{"formula": "ferroelectric Pca2_1 Hf0.5Zr0.5O2(111) film sandwiched between Ru(0001) electrodes under short-circuit conditions", "case": "6 cation planes thick, ordered alloy, hcp Ru strained to fit the film, abrupt single-domain model, polarization counted from cubic fluorite, polarized from bottom to top, with one added H atom just under cation plane 2 from the bottom (by its place in the cubic fluorite), one per 45 Å², neutral cell", "xc": "LDA on r2SCAN+rVV10 geometries", "remark": "not checked against measurements", "formation energy of the added H (relative to H2 at 0 K, uncorrected) [eV]": 0.21}